{"formula": "TaNbC", "sg": "No. 164", "xc": "PET-OMat-S (machine-learned potential)", "c44 [GPa]": 74.47, "Poisson's ratio (Voigt–Reuss–Hill average)": 0.307, "polycrystalline longitudinal sound velocity [km s⁻¹]": 5.593, "transverse elastic wave velocity in the polycrystal [km s⁻¹]": 2.950, "Debye temperature (elastic) [K]": 406.2}
{"formula": "InNi2Sb", "sg": "No. 187", "xc": "SevenNet-0 (machine-learned potential)", "c44 [GPa]": 36.54, "Poisson's ratio (Voigt–Reuss–Hill average)": 0.386, "polycrystalline longitudinal sound velocity [km s⁻¹]": 4.185, "transverse elastic wave velocity in the polycrystal [km s⁻¹]": 1.805, "Debye temperature (elastic) [K]": 234.3}